Computed values

Task: estimate the rev-vdW-DF2 result for CH$_4$ adsorbate on the silicon-terminated (112) face of tetragonal-phase WSi$_2$.
Answer: length of the C–H bond in the adsorbed state 1.10 Å

Task: estimate the rev-vdW-DF2 result for CH$_3$F adsorbed on the (111) facet of NiSi$_2$ with Si as the terminating layer.
Answer: length of the C–H bond in the adsorbed state 1.10 Å and length of the C–F bond in the adsorbed state 1.40 Å

Q: What does rev-vdW-DF2 give for C2H6 adsorbed on Al-terminated θ-CuAl2(001)?
A: The length of the C–H bond in the adsorbed state is 1.10 Å and the C–C bond distance in the adsorbate is 1.53 Å.

Task: estimate the rev-vdW-DF2 result for C$_2$H$_6$ on the mixed nitrogen/titanium-terminated TiN (100) surface.
Answer: length of the C–H bond in the adsorbed state 1.10 Å and C–C bond distance in the adsorbate 1.52 Å

Task: estimate the rev-vdW-DF2 result for Al(CH$_3$)ClI on the mixed aluminum/scandium-terminated Al$_3$Sc (111) surface (remark: some starts fell apart, so it may be short-lived).
Answer: length of the C–H bond in the adsorbed state 1.10 Å, length of the Al–Cl bond in the adsorbed state 2.26 Å and length of the Al–I bond in the adsorbed state 2.85 Å

Task: estimate the rev-vdW-DF2 result for Co(CH3CH(CH2)CH3)(tmeda)Cl adsorbed on Al/Co-terminated CoAl(110) (tmeda: tetramethylethylenediamine) (remark: a bond is so stretched that an adsorbate may be little more than its pieces).
Answer: length of the C–H bond in the adsorbed state 1.15 Å, length of the Co–N bond in the adsorbed state 2.18 Å, largest C-N bond length inside the adsorbate 1.49 Å and length of the Co–Cl bond in the adsorbed state 2.38 Å

Q: What does rev-vdW-DF2 give for CH$_4$ on Ru(0001) with 13.8 preadsorbed CH per nm² (lateral cell area: 1.02 nm²)?
A: The length of the C–H bond in the adsorbed state is 1.10 Å.

Task: estimate the rev-vdW-DF2 result for SiH$_3$CH$_3$ on the silicon-terminated PtSi(011) surface, Miller index referred to axes b < a < c.
Answer: length of the C–H bond in the adsorbed state 1.10 Å, length of the C–Si bond in the adsorbed state 1.88 Å and largest Si-H bond length inside the adsorbate 1.50 Å

Task: estimate the rev-vdW-DF2 result for CH$_4$* on I-precovered Ir(111), 5.8 I nm⁻² (lateral cell area: 1.03 nm²).
Answer: length of the C–H bond in the adsorbed state 1.10 Å

Task: estimate the rev-vdW-DF2 result for Mo(CH3NCH2)(N(CH3)2) adsorbed on Mo/N-terminated β-Mo2N(001).
Answer: length of the C–H bond in the adsorbed state 1.15 Å

Task: estimate the rev-vdW-DF2 result for CH4 adsorbed on Cu(111).
Answer: length of the C–H bond in the adsorbed state 1.10 Å